Calculated properties

Hf3Ti2S5Se5 [Cm], -2% biaxial strain in the (010) plane; BEEF-vdW; ΔE vs. the undeformed cell 4.513 meV per atom; direction-averaged in-plane stress σ_ip (positive for tension) -1.406 GPa
HfSn2TiS8 [C2/m], +2.4% biaxial strain in the (001) plane; hybrid DFT (HSE06); calculated minimum direct band gap 0.791 eV; ΔE vs. the undeformed cell 7.646 meV per atom; direction-averaged in-plane stress σ_ip (positive for tension) 2.343 GPa
NbO₂ [Fmm2]; LDA+U; density of electronic states g(E) within roughly 0.2 eV on either side of the Fermi level 0.528 states/eV per atom; average band velocity magnitude at E_F 2.714 10⁵ m/s
Sr2Si3 [Cmcm], +1.2% biaxial strain in the (001) plane; PET-OMat-S (machine-learned potential); volume per atom 25.1 Å³/atom
LaPbRuSi [P2₁/m], +1% uniaxial strain along [010]; hybrid DFT (HSE06); volume per atom 22.2 Å³/atom
As₄Ba₂In₂Sr [C2/m], +2.4% biaxial strain in the (001) plane, other dimensions held; PET-OMat-S (machine-learned potential); ΔE vs. the undeformed cell 8.772 meV per atom; direction-averaged in-plane stress σ_ip (positive for tension) 1.768 GPa
Mg6S2SeTe3 [P3m1]; SevenNet-l3i5 (machine-learned potential); ΔH_f -1.08 eV per atom
NaPb2GaO4 [I-42m]; hybrid DFT (HSE06); calculated band gap 1.67 eV
Ag₃FO₄S [P4̄3m]; TPSS; calculated band gap 0.79 eV
chalcopyrite As₂GeZn, at 2 GPa; hybrid DFT (HSE06); calculated band gap 1.22 eV; vs experiment: As2GeZn (I-42d) at ambient pressure: band gap = 1.15 eV
CoFe₂Ge₈Ni [Immm]; DFT-PBEsol; ΔH_f -0.10 eV per atom
B₂FeOs₂Zr [Cmmm], spins parallel; DFT (LDA); net magnetic moment μ 0.21 μ_B/atom
Al₅As₃InP₃ [P3m1]; DFT (LDA); ΔH_f -0.47 eV per atom
PtS₄Se₂Sn₂ [C2/m]; HSE06+D3(BJ); calculated minimum direct band gap 1.914 eV
Se₄Ta₂Ti [C2/m]; hybrid DFT (HSE06); calculated band gap 0.00 eV
C12H10P2Te2 [P1]; MACE-MPA-0+D3(BJ) (machine-learned potential) (remark: doubtful: it relaxed to a cell whose proportions differ from the given one's by over 8%); ΔH_f 0.13 eV per atom